Formula  Symmetry  Case  Theory  Remark  Result
an isolated pair of neutral Be and Br atoms  -  lowest electronic state found, relative to the separate atoms  scalar-relativistic ωB97M-V  not checked against measurements  interaction energy (0.8 Å apart) 77.36 eV; interaction energy (0.9 Å apart) 51.13 eV; interaction energy (1 Å apart) 33.26 eV; interaction energy (1.1 Å apart) 20.77 eV; interaction energy (1.2 Å apart) 12.13 eV; interaction energy (1.3 Å apart) 6.282 eV
OH/NH-terminated β-Si3N4(0001) (6.0 OH/nm², 6.0 NH/nm²)  -  etch step (*N)2(*NH)SiF + H2O(g) → (*N)2SiF(OH)···*NH2 (H2O adding across the Si-N back bond (to *NH)), lateral cell size: 1.50 nm²  r2SCAN+rVV10  the surface is metastable, as it has a lower form  Si-O distance at the transition state (a bond that the reaction forms) 1.83 Å; N-H distance at the transition state (a bond that the reaction forms) 1.33 Å; O-H distance at the transition state (a bond that the reaction breaks) 1.17 Å; lower bound on the transition state's imaginary frequency 1150 cm-1
Hf(OtBu)4 adsorbed on Ru(0001), with a quarter layer of O in hcp hollows (2×2)  -  intact molecule, surface coverage 0.57 nm^-2  rev-vdW-DF2  not checked against measurements; a bond of the surface opens  adsorption energy (negative if bound) -1.31 eV
h-BN  P63/mmc  vacancy of B next to interstitial H, at the measured lattice, charge 0, spin 1, about C2v symmetry, nucleus: N with 2 B at 1.40 Å, with the most spin, mean of 2 alike  PBEsol on HSE06 geometries  -  isotropic ¹⁴N hyperfine coupling a 23.9 MHz; axial ¹⁴N hyperfine coupling b (A∥ = a + 2b) 18.2 MHz; quadrupole coupling eQVzz/h of ¹⁴N 3.97 MHz; net spin on the atom (in its Voronoi cell) 0.711 electrons
CF3COOH adsorbed on the α-quartz SiO2 (0001) surface (9.7 geminal silanols nm⁻²)  -  intact molecule, surface coverage 0.70 nm^-2  HSE06-D3//r2SCAN+rVV10  the same calculation in r2SCAN+rVV10 missed its lab check  adsorption energy (negative if bound) -0.58 eV
pair of neutral F and Br atoms in vacuum  -  lowest-energy electronic solution found, vs. two non-interacting atoms  scalar-relativistic PBE0  not checked against measurements  interaction energy (0.15 Å apart) 10462.7 eV; interaction energy (0.2 Å apart) 6059.1 eV; interaction energy (0.25 Å apart) 3886.3 eV; interaction energy (0.3 Å apart) 2560.6 eV; interaction energy (0.35 Å apart) 1739.2 eV; interaction energy (0.4 Å apart) 1217.9 eV
zinc-blende BAs  -  Hf substitutional on B  r²SCAN  the spin is unsure  unpaired electrons (charge +1) 0.0; unpaired electrons (charge 0) 1; unpaired electrons (charge -1) 0.0
clean Co(0001) surface  -  B atom (in B2H5; bonded to 3 H and B, and to 3 Co of the surface; one of 2 alike) of reacted B2H6 (split into B2H5 (on Co) and H (on Co)), areal coverage of 1.19 per square nanometer  r2SCAN+rVV10  other products may be lower  shortest bond length B-H 1.21 Å; longest bond length B-H 1.36 Å; bond length B-B 1.84 Å; shortest bond length B-Co (to the surface) 2.10 Å; longest bond length B-Co (to the surface) 2.47 Å; height above the adsorbate-free surface's top heavy atom 1.7 Å
Mg atom dissolved interstitially in amorphous Al3O3N  -  in charge state +2, mean value across supercells  r2SCAN+rVV10 on r2SCAN geometries  not checked against measurements; a learned potential made the glass; a lower path may be missing  barrier to migrate 10 Å from its lowest site 2.62 eV
Ta(N(CH3)2)5 adsorbed on N-terminated ε-TaN(10-11)  -  -  rev-vdW-DF2  some starts fell apart, so it may be short-lived  shortest bond from adsorbate Ta to surface N 2.18 Å; shortest bond from adsorbate Ta to surface Ta 3.28 Å; shortest bond from adsorbate N to surface Ta 2.17 Å; shortest bond from adsorbate C to surface Ta 2.69 Å; shortest bond from adsorbate H to surface Ta 2.08 Å; longest Ta-N bond length within the adsorbate 2.43 Å
Pb2ZrTiO6  R3m  P on Zr's site  DD-RSH-CAM  this charge state isn't settled  distance from the P atom to its nearest neighbour, O (charge +1) 1.53 Å; displacement of the P atom from the lattice site (charge +1) 0.59 Å; distance from the P atom to its nearest neighbour, O (charge 0) 1.52 Å; displacement of the P atom from the lattice site (charge 0) 0.59 Å; distance from the P atom to its nearest neighbour, O (charge -1) 1.60 Å; displacement of the P atom from the lattice site (charge -1) 0.46 Å
gas-phase ion-pair formation e⁻ + SiMe2F2 → SiMeF2⁺ + CH3⁻ + e⁻  -  -  PBE0-D3(BJ)//ωB97X-D3(BJ)  not checked against measurements  thermochemical threshold energy at 0 K 11.85 eV
bilayer of α-In2Se3-type Ga2S3 (fourfold side down) on α-In2Se3-type Ga2S3 (fourfold side up) in AcBbA BaAcB stacking  -  bottom-up stacking notation, uppercase anions  rev-vdW-DF2  not checked against measurements  interlayer shear mode of rigid layers 14.4 cm-1; interlayer breathing mode of rigid layers 28.7 cm-1
pair of neutral Li and Re atoms in vacuum  -  spin treatment: unrestricted, state: lowest found  scalar-relativistic r2SCAN  -  net number of unpaired spins (0.125 Å apart) 2; net number of unpaired spins (0.15 Å apart) 2; net number of unpaired spins (0.2 Å apart) 2; net number of unpaired spins (0.25 Å apart) 2; net number of unpaired spins (0.5 Å apart) 2; net number of unpaired spins (0.6 Å apart) 2
hydroxylated w-ZnO(0001) with a bridging OH coverage of 5.6 nm⁻²  -  In atom (in CH4InO; bonded to O and C, and to 2 O of the surface) of the adsorbed product of the step O-InMe2* + H2O → O-InMe(OH)* + CH4 (earlier: InMe3 binds at O-H and loses Me as CH4), areal coverage of 0.92 per square nanometer  r2SCAN ΔSCF on r2SCAN+rVV10 geometries  not checked against measurements; the slab has an unscreened polarization field; the product may have lower forms  core-level In 3d5/2 binding-energy shift (relative to In bonded to 3 C in gaseous InMe3) -2.66 eV; initial-state part of the In 3d5/2 shift (relative to In bonded to 3 C in gaseous InMe3) -1.49 eV; final-state (screening) part of the In 3d5/2 shift (relative to In bonded to 3 C in gaseous InMe3) -1.17 eV
Ga-doped wurtzite Al0.67Sc0.33N with Ga on 25% of cation sites  -  cell and ions relaxed to zero stress, single Al20Sc16Ga12N48 SQS cell  HSE  this method missed its lab check  calculated band gap (counting any defect levels) 4.49 eV